Simulation summary

polar orthorhombic (Pca21) HfO2 ((111) film at +2% biaxial strain, uniform polarization reversal with the polar and spacer layers swapping roles) was studied in HSE06 on r2SCAN+rVV10 geometries, where its calculated band gap (at the transition state) equals 6.7 eV.

Within HSE06 on r2SCAN geometries, an O atom (bonded to 2 In and 1 Ga; 3.79 Å from the defect) at interstitial H (charge +1; as a hydroxyl; nearest metals Ga at 2.7 Å, In at 2.8 Å, In at 2.8 Å, In at 2.8 Å and Zn at 2.9 Å) in amorphous oxide with a metal composition of In:Ga:Zn = 3:1:2 (remark: such values missed their lab check; a learned potential made the glass; includes a lasting rearrangement of the glass) is found to have a nuclear quadrupole coupling constant C_Q of ¹⁷O of 4.42 MHz.

layered hexagonal (held flat) GaN with B on 8.33% of the cation sites (clamped to the wurtzite phase's (0001) plane at -3% biaxial strain, one quasi-random Ga44B4N48 cell) was studied in r2SCAN+rVV10 (remark: not checked against measurements), where its a equals 3.031 angstrom and its cell length c equals 5.976 angstrom.

Within scalar-relativistic CCSD(T), the I + Hf system (two neutral atoms in free space) (lowest-lying state found, central collision (b = 0), energy in the centre-of-mass frame) (remark: not checked against measurements; lacks spin-orbit coupling, which matters here) is found to have a minimum internuclear distance at a collision energy of 30 eV of 1.578 angstrom and a minimum internuclear distance at a collision energy of 100 eV of 1.270 angstrom.

surface-bound CH3CH2CH2CH2 on aluminum-terminated θ-CuAl2(001) was studied in rev-vdW-DF2, where its q_ads (Bader) equals -0.75 e, its adsorption-induced work function change at a coverage of one adsorbate per 1.46 nm² equals -0.06 eV and its harmonic ν_max of the adsorbate equals 3003 1/cm.

Within ωB97M-V/C-PCM//B3LYP-D4, aqueous Si–N hydrolysis (cluster: Si(CH3)3-NHSiH3, model for: SiCN, reagent: H2O, assisting species: H3PO4) (3 additional explicit water molecules, 1 M etchant, associative pathway, not the lowest path found) (remark: this method missed its lab check; ωB97M-V's Si-N barriers are far below those from measured etch rates) is found to have a ΔG‡ at 25 °C (maximum rise in G from the reactants or any prior minimum) of 67.4 kJ mol⁻¹.

Within PBE0-D3(BJ)//ωB97X-D3(BJ), the gas-phase ion-pair formation e⁻ + GeH3(CF3) → GeH2(CF3)⁺ + H⁻ + e⁻ (remark: not checked against measurements) is found to have a 0 K thermochemical threshold energy of 11.29 eV.

A Ga atom (neighbours O at 1.85, 1.86, 1.88 and 2.28 Å; H at 1.66 Å; nearest metal Ga at 2.87 Å; 1.66 Å from the defect) at an O vacancy holding two H (charge 0; as two H on metals; the missing O was bonded to 1 In, 2 Ga and 1 Zn; nearest metals Zn at 1.9 Å, Ga at 2.0 Å, In at 2.2 Å, Ga at 3.0 Å and Ga at 3.2 Å) in amorphous oxide with a metal composition of In:Ga:Zn = 1:2:1 was studied in LAK on r2SCAN geometries (remark: such values missed their lab check; a learned potential made the glass; includes a lasting rearrangement of the glass), where its ⁷¹Ga quadrupolar coupling constant C_Q equals 8.9 MHz and its EFG tensor asymmetry equals 0.55.

Within RPBE//r2SCAN+rVV10, the reaction H(g) → H(surface) on bare InP(110) following hydrogen adsorption, 5.4 × 10¹⁴ cm⁻² H added (1.47 nm² surface cell) (remark: r2SCAN+rVV10 missed its lab check on metals) is found to have an average reaction energy from zero to this coverage of -2.38 eV.

CdTe (F-43m) (under uniaxial tension along [110], all other stress components relaxed) was studied in r2SCAN, where its smallest Christoffel matrix eigenvalue ρv² over all directions at 20% tensile strain equals 1.3 GPa.

the reaction NH3* → NH2* + H* on Ru(0001) precovered with 2.0 tmm per nm² (1.02 nm² cell, tmm: trimethylenemethane) was studied in RPBE//rev-vdW-DF2 (remark: not checked against measurements), where its reaction energy with each species adsorbed separately equals -0.17 eV.

Within r2SCAN + SOC + Boltzmann transport with a constant mean free path, YAuGe (P6_3mc) (structure optimized with r2SCAN) (remark: the same calculation in r2SCAN missed its lab check; the mean Hall coefficient's sign depends on the scattering that is assumed; so anisotropic that a polycrystal's value can lie far from the mean) is found to have an ordinary R_H at 295 K (H ∥ a, low-field limit, negative if electron-like) of -44.5 ×10⁻¹⁰ m³/C, an initial slope dρ_H/dB of the ordinary Hall resistivity at 295 K for B ∥ c (negative if electron-like) of -5.46 ×10⁻¹⁰ m³/C and a direction-averaged ordinary low-field Hall coefficient R_H at 295 K (negative for electrons) of -31.5 ×10⁻¹⁰ m³/C.

an isolated pair of neutral F and Kr atoms (lowest electronic state found, head-on collision, by centre-of-mass energy) was studied in scalar-relativistic LDA (remark: not checked against measurements), where its minimum internuclear distance at a collision energy of 1 eV equals 1.669 angstrom, its minimum internuclear distance at a collision energy of 3 eV equals 1.535 angstrom, its minimum internuclear distance at a collision energy of 10 eV equals 1.313 angstrom, its minimum internuclear distance at a collision energy of 30 eV equals 1.088 angstrom, its minimum internuclear distance at a collision energy of 100 eV equals 0.857 angstrom and its minimum internuclear distance at a collision energy of 300 eV equals 0.651 angstrom.

Within LAK on r2SCAN geometries, a Zn atom (neighbours O at 2.07, 2.07, 2.09, 2.11 and 2.22 Å; nearest metal Zn at 2.95 Å; 4.59 Å from the defect) at an O vacancy (charge +1; the missing O was bonded to 3 Ga; nearest metals Ga at 1.9 Å, Ga at 2.1 Å, Ga at 2.4 Å, Ga at 2.8 Å and Zn at 3.1 Å) in amorphous Ga-Zn oxide (Ga:Zn = 2:1) (remark: a learned potential made the glass; this form is never the stable one in HSE06) is found to have a spin-up minus spin-down s-electron count in the atomic PAW sphere of 0.003 electrons, a p-electron spin moment of the atom within its PAW sphere of 0.002 electrons and a d component of the site-projected spin magnetisation (PAW sphere) of 0.001 electrons.

Within r2SCAN with half a core hole, an O atom (neighbours Ga at 1.89 Å (which has 4 O), Ga at 1.96 Å (4 O), Ga at 2.01 Å (4 O); 1.77 Å from the defect) at an O vacancy (charge +2; the missing O was bonded to 2 Ga and 1 Zn; nearest metals Ga at 1.8 Å, Ga at 2.0 Å, Zn at 2.3 Å, Zn at 3.0 Å and Zn at 3.7 Å) in underdense amorphous InGaZnO4 of density 5.24 g/cm³ (remark: such values missed their lab check; a learned potential made the glass; includes a lasting rearrangement of the glass) is found to have a change in oxygen K-edge X-ray absorption onset energy from that of the same atom without the defect of 0.30 eV and a ΔE_centroid (O K-edge XAS, relative to the same atom without the defect) of -0.37 eV.

Within rev-vdW-DF2//r2SCAN+rVV10, EtSH adsorbed on bare bixbyite Y2O3(111) (coverage 0.52 per nm², reacted: split into C2H5S (on Y) and H (on O), 1 S-H bond opened) (remark: not checked against measurements; other products may be lower) is found to have an adsorption energy with surface reaction, referenced to the gas-phase molecule (exothermic negative) of -2.44 eV.